First-principles data

the hexagonal LaCu₃Ge₂(10-10) surface in P6₃/mmc (slab thickness = 10.6 Å) was studied in HSE12 (remark: doubtful: it includes the strain energy of another functional's geometry), where its surface energy γ equals 1.42 J/m^2.
the trigonal CoAu₃Al₆(11-20) surface in P3m1 (slab thickness = 8.5 Å) was studied in MACE-MPA-0 (machine-learned potential), where its surface energy γ equals 1.05 J/m^2.
the rhombohedral MgNi₂Cu₃(0001) surface in R-3m (slab thickness = 6.3 Å) was studied in r2SCAN, where its surface energy γ equals 1.26 J/m^2.
the hexagonal MgSc₂N(10-10) surface in P6₃/mmc (slab thickness = 8.3 Å) was studied in HSE06 (remark: doubtful: it includes the strain energy of another functional's geometry), where its surface energy γ equals 1.41 J/m^2.
the tetragonal Sc₅Co₄Sn(110) surface in P4/mmm (slab thickness = 4.3 Å) was studied in MACE-MPA-0 (machine-learned potential), where its surface energy γ equals 1.14 J/m^2.
The (100) surface of Th2NSbO in I-4m2 (6.0 Å film) was studied in MACE-MPA-0 (machine-learned potential), where its surface energy γ equals 1.12 J/m^2.
Within r2SCAN, the hexagonal HfMoSi(10-10) surface in P-62m (slab thickness = 12.1 Å) is found to have a surface energy γ of 2.47 J/m^2.
The (110) surface of LaNb2O6 in C2/m (11.0 Å film) was studied in HSE06 (remark: doubtful: it includes the strain energy of another functional's geometry), where its surface energy γ equals 0.64 J/m^2.
Within PET-OMAD-S (machine-learned potential), the orthorhombic Sr₃Mg₂Au₃Sn(110) surface in Amm2 (slab thickness = 8.2 Å) is found to have a surface energy γ of 0.77 J/m^2.
Within MACE-MPA-0 (machine-learned potential), the tetragonal Nb₄AlB(101) surface in P4/mcc (slab thickness = 7.7 Å) is found to have a surface energy γ of 2.21 J/m^2.
The (010) surface of YHOS in P21/m (5.8 Å film) was studied in PBEsol, where its surface energy γ equals 0.83 J/m^2.
the tetragonal HfRuPdGa(100) surface in I-4m2 (slab thickness = 4.2 Å) was studied in HSEsol (remark: doubtful: it includes the strain energy of another functional's geometry), where its surface energy γ equals 2.04 J/m^2.